amorphous SiO2 with 4.1 OH per nm², reaction O-SiHMe2* + H2O → O-SiMe2(OH)* + H2 (co-reactant's ligand exchange; following O-H* + SiH2Me2 → O-SiHMe2* + H2; the grafted Si is bonded to one O of the surface), 1.45 nm² cell | transition-state theory on r2SCAN+rVV10 (remark: this method missed its lab check on barriers; one patch of a glass that a learned potential made) | log10 of the rate constant of crossing the barrier in s⁻¹ (from the adsorbed state, 300 °C) 0.8 | log10 of the rate constant of crossing the barrier in s⁻¹ (from the adsorbed state, 400 °C) 2.2
Si(111) with one Cl on each top Si atom, etch step (*Si)3SiCl + H2O(g) + H2O(g) → (*Si)3Si(OH) + HCl(g) + H2O(g) (H2O replacing Cl, with a second H2O as the proton's relay), 1.15 nm² surface cell | transition-state theory on ωB97M-V//r2SCAN+rVV10 with a CCSD(T) cluster correction (remark: r2SCAN+rVV10 missed its lab check on barriers) | log10 of the rate constant of crossing the barrier in s⁻¹ (from the adsorbed state, 25 °C) -6.6 | log10 of the rate constant of crossing the barrier in s⁻¹ (from the adsorbed state, 250 °C) 0.5 | log10 of the rate constant of crossing the barrier in s⁻¹ (from the adsorbed state, 600 °C) 4.2